Computed values

With HSE06, we obtain for the (110) surface of ordered W0.5Mo0.5Si [P4mm] (8.9-Å-thick slab) (remark: doubtful: it includes the strain energy of another functional's geometry) a surface energy of 2.46 J m⁻².
Calculations on the (110) surface of NiAl4 [I4/mmm] (3.9 Å film) with LDA yield a surface energy of 1.54 J m⁻².
With LDA, we obtain for the (010) surface of Y2ZnSn [P21/m] (8.4-Å-thick slab) (remark: doubtful: it includes the strain energy of another functional's geometry) a surface energy of 1.23 J m⁻².
Calculations on the (110) surface of MoRuAl [I4mm] (6.2 Å film) with BEEF-vdW (remark: doubtful: it includes the strain energy of another functional's geometry) yield a surface energy of 2.48 J m⁻².
With MS-PBEl, we obtain for the (101) surface of Zr5Al3 [I4/mcm] (12.0-Å-thick slab) (remark: doubtful: it includes the strain energy of another functional's geometry) a surface energy of 1.71 J m⁻².
Calculations on the (100) surface of LaPtGe3 [I4mm] (4.5-Å-thick slab) with WC (remark: doubtful: it includes the strain energy of another functional's geometry) yield a surface energy of 0.94 J m⁻².
Calculations on the (001) surface of Ga4SiO8 [C2/m] (15.1-Å-thick slab) with HISS (remark: doubtful: it includes the strain energy of another functional's geometry) yield a surface energy of 1.60 J m⁻².
Calculations on the (110) surface of IrRhZnSi [F-43m] (6.3-Å-thick slab) with LDA (remark: doubtful: it includes the strain energy of another functional's geometry) yield a surface energy of 2.04 J m⁻².
With PET-OMat-S (machine-learned potential), we obtain for the (110) surface of La2CrGa6 [Fm-3m] (9.4-Å-thick slab) (remark: not the ground state) a surface energy of 1.08 J m⁻².
Calculations on the (100) surface of SrPtAuSn2 [P4/nmm] (4.7-Å-thick slab) with HSE06 (remark: doubtful: it includes the strain energy of another functional's geometry) yield a surface energy of 0.70 J m⁻².
With r2SCAN+rVV10, we obtain for the (100) surface of KNa2CrO4 [I-42m] (8.6 Å film) (remark: doubtful: it includes the strain energy of another functional's geometry) a surface energy of 0.64 J m⁻².
With PET-MAD-S 1.6+D3(BJ) (machine-learned potential), we obtain for the (100) surface of GaAl2BN4 [I-4] (6.3-Å-thick slab) a surface energy of 5.29 J m⁻².
With r2SCAN, we obtain for the (110) surface of TlInF3 [C2/m] (4.2-Å-thick slab) a surface energy of 0.24 J m⁻².
Calculations on the (010) surface of Ga2V2O7 [C2/m] (4.3 Å film) with r2SCAN yield a surface energy of 1.17 J m⁻².
With EAM (force field), we obtain for the (0001) surface of D019 MoCo3 (6.0-Å-thick slab) a surface energy of 1.83 J m⁻².
With HISS, we obtain for the (100) surface of Na2MgSnSe4 [I-4] (6.9 Å film) (remark: doubtful: it includes the strain energy of another functional's geometry) a surface energy of 0.34 J m⁻².
Calculations on the (100) surface of Nb2W8Mo [C2/m] (15.6-Å-thick slab) with PET-MAD-S 1.6 (machine-learned potential) yield a surface energy of 3.37 J m⁻².
Calculations on the (100) surface of CaNiCN [P4/nmm] (6.8 Å film) with PBEsol yield a surface energy of 1.56 J m⁻².
With HSE06, we obtain for the (10-10) surface of TaMo5 [P-3m1] (11.6-Å-thick slab) (remark: doubtful: it includes the strain energy of another functional's geometry) a surface energy of 3.37 J m⁻².
Calculations on the (010) surface of Mg5CdS6 [C2/m] (5.5-Å-thick slab) with r2SCAN yield a surface energy of 1.16 J m⁻².
Calculations on the (100) surface of Si2CGe [Fmm2] (7.0 Å film) with PET-OMat-S (machine-learned potential) yield a surface energy of 1.00 J m⁻².
Calculations on the (100) surface of LaIrRhSb2 [P4/nmm] (6.8 Å film) with SevenNet-l3i5 (machine-learned potential) yield a surface energy of 0.76 J m⁻².
With MS-PBEl, we obtain for the (100) surface of AuAsTe [P-1] (11.8-Å-thick slab) (remark: doubtful: it includes the strain energy of another functional's geometry) a surface energy of 0.31 J m⁻².
With PET-OMat-S (machine-learned potential), we obtain for the (10-10) surface of V3W3Ge2 [R32] (9.8 Å film) a surface energy of 2.43 J m⁻².
With HSE06, we obtain for the (10-11) surface of Ca4Se3 [R-3m] (10.6-Å-thick slab) (remark: doubtful: it includes the strain energy of another functional's geometry) a surface energy of 0.92 J m⁻².
Calculations on the (0001) surface of TiCo3 [P63/mmc] (14.4-Å-thick slab) with r2SCAN (remark: doubtful) yield a surface energy of 2.41 J m⁻².
With r2SCAN, we obtain for the (100) surface of Cs2RuO2Cl4 [I4/mmm] (7.2 Å film) a surface energy of 0.10 J m⁻².
With PBEsol, we obtain for the (010) surface of TaNb2 [Cmmm] (6.9-Å-thick slab) a surface energy of 2.51 J m⁻².
Calculations on the (110) surface of rock-salt AgBr [Fm-3m] (14.0-Å-thick slab) with r2SCAN yield a surface energy of 0.36 J m⁻².
With PBEsol, we obtain for the (110) surface of Ta4Ir [I4/m] (10.1 Å film) a surface energy of 3.55 J m⁻².
Calculations on the (100) surface of CaRuCoSi2 [I-4m2] (12.0 Å film) with PBEsol yield a surface energy of 2.08 J m⁻².
With r2SCAN, we obtain for the (100) surface of Y5Bi4Te [I4/m] (9.8-Å-thick slab) a surface energy of 0.72 J m⁻².